First-principles data

We ran transition-state theory on optB88-vdW//r²SCAN+rVV10 on the reaction Ru(dmpd)* + H2 → RuH* + Hdmpd on amorphous SiO2 with 4.1 OH per nm², carrying the product of O-H* + Ru(dmpd)2 → O-Ru(dmpd)* + Hdmpd (1.45 nm² periodic slab, gas held at 10 Pa) (remark: not checked against measurements; a spin crossing wasn't calculated; one patch of a glass that a learned potential made; the precursor's own reaction is doubtful; the slab has a lower form) and found that its Arrhenius activation energy for reaction from the adsorbed state (250 °C) is 0.40 eV, its decadic logarithm of the rate coefficient in s⁻¹ for reaction out of the adsorbed state at 250 °C is 9.4, its log10(k_rev/s⁻¹) at 250 °C is 12.4 and its log10(forward TOF / s⁻¹) at 250 °C, without the back reaction is 2.9. When the reaction N-H* + Ru(tmm)(CO)3 → N-Ru(CO)3(tmm·H)* (Ru(tmm)(CO)3 = tricarbonyl(trimethylenemethane)ruthenium) at a full inhibitor layer of benzotriazole (bound by benzotriazole + NH2* → C6H4N3* + NH3; 3.4 per nm²) on amorphous Si3N4 with 4.3 NH2 and 4.3 NH per nm² (1.16 nm² cell, gas at 10 Pa) is calculated with transition-state theory on r²SCAN+rVV10 (remark: not checked against measurements; a higher saddle may lie on the way; from a constrained structure, not a true saddle; its edge-sharing tetrahedra may be unusually reactive; one patch of a glass that a learned potential made; the slab has a lower form; the true top may be higher; with estimated vibrations), the Arrhenius activation energy for reaction from the adsorbed state (250 °C) is 2.89 eV, the log10 of the prefactor of the reaction from the adsorbed state in s⁻¹ at 250 °C is 13.2, the decadic logarithm of the rate coefficient in s⁻¹ for reaction out of the adsorbed state at 250 °C is -14.7, the log10(k_rev/s⁻¹) at 250 °C is 7.1 and the log10(forward TOF / s⁻¹) at 250 °C, without the back reaction is -23.3.